DFT results

At the r²SCAN with hybrid band edges level, amorphous Ga0.7Si0.3O1.65 on top of 4H-SiC (remark: a learned potential made the glass) shows a VBO (4H-SiC − Ga0.7Si0.3O1.65) of 2.94 eV.

According to r²SCAN+rVV10 with HSE06 band edges, MAX-phase Ti2AlN(0001) on a cubic InSb(111)A substrate (remark: this method failed a lab check: a barrier's change between two metals on one substrate) has a p-SBH of 0.0681 eV.

At the r²SCAN+rVV10 with HSE06 band edges level, the TiC(100)/monolayer BiOCl contact (remark: this method failed a lab check: a barrier's change between two contacts, against spectra) shows a p-SBH of 3.62 eV.

At the r²SCAN+rVV10 with HSE06 band edges level, orthorhombic Cu2GeTe3(010) on a cubic PbSe(100) substrate, fit 3 (remark: this method failed a lab check: a barrier's change between two metals on one substrate) shows a p-SBH of 0.490 eV.